Simulation summary

When a zirconium-site vacancy in monoclinic ZrO2 (charge -3, spin 1/2, about C1 symmetry, nucleus: O with 2 Zr at 2.06 to 2.12 Å and 1 O at 2.20 Å, with the most spin) is calculated with hybrid DFT (HSE06) (remark: this charge is never the stable one), the spin-up minus spin-down p occupation in the atom's PAW sphere is 0.651 electrons.

When an O atom (bonded to 3 In; to 2 In and 2 Zn without the defect; 2.15 Å from the defect) at an O vacancy (charge +2; the missing O was bonded to 2 In and 1 Zn; nearest metals In at 2.0 Å, In at 2.1 Å, Zn at 2.8 Å, Zn at 3.3 Å and Zn at 3.5 Å) in amorphous In-Zn oxide (In:Zn = 1:1) is calculated with HSE06 on r2SCAN geometries (remark: such values missed their lab check; a learned potential made the glass), the electric quadrupole coupling constant C_Q of the O-17 nucleus is 6.48 MHz.